According to r2SCAN+D3(BJ), Zn3SiSe (P3m1, No. 156) has a lattice constant a of 4.028 Å, a lattice constant c of 6.944 Å, a density of 5.159 g/cm³, a mean distance to the nearest neighbour of 2.434 Å and a mean spacing of the layers of 6.944 Å.

According to GGA-PBEsol, the neutral P vacancy (V_P) (site 2 of 7) in GaIn6P7 (R3m, No. 160) (42-atom cell, from the pure elements) (remark: doubtful) has a formation energy of 2.32 eV.